First-principles data

According to r2SCAN+D3(BJ)-ATM, orthorhombic MgAgAsO4 [#63] has a calculated smallest valence-to-conduction band gap at the same k-point of 2.502 eV.